DFT results

According to r2SCAN, the 24 Ga atoms in non-crystalline InGaZnO4 formed by cooling at 270 kelvin per picosecond (defect-free, melt-quenched sample 3) (remark: not checked against measurements; a learned potential made the glass) has a site-averaged Ga 1s binding energy shift ΔEB neglecting final-state effects for the 18 atoms with a first coordination shell of 4 O, relative to the overall Ga average of 0.04 eV and a site-averaged Ga 1s binding energy shift ΔEB neglecting final-state effects for the 6 atoms with a first coordination shell of 5 O, relative to the overall Ga average of -0.11 eV.
According to r2SCAN, the 16 Ga atoms in a-In–Ga–Zn–O with cation ratio In:Ga:Zn = 4:2:3 (defect-free, melt-quenched sample 5) (remark: not checked against measurements; a learned potential made the glass) has a site-averaged Ga 1s binding energy shift ΔEB neglecting final-state effects for the 13 atoms with a first coordination shell of 4 O, relative to the overall Ga average of -0.02 eV and a site-averaged Ga 1s binding energy shift ΔEB neglecting final-state effects for the 3 atoms with a first coordination shell of 5 O, relative to the overall Ga average of 0.08 eV.